{"compound": "rhombohedral Ti₄SnB₄S", "space_group": "R3m", "method": "r2SCAN", "calculated density [g/cm3]": 5.36, "E_coh per atom [eV per atom]": 5.98, "DOS(E_F) [per eV per atom]": 0.38}
{"compound": "orthorhombic caesium metaphosphate", "space_group": "Pnma", "method": "r2SCAN+rVV10", "magnetic moment per atom [μB/atom]": 0.0}
{"compound": "CsAu3P6", "space_group": "P2/m", "method": "r2SCAN", "ΔE_f [eV per atom]": -0.3}
{"compound": "Mn3(BF4)2F4", "space_group": "C2", "method": "r2SCAN+U", "calculated density [g/cm3]": 3.23, "energy relative to competing phases [meV atom⁻¹]": 16}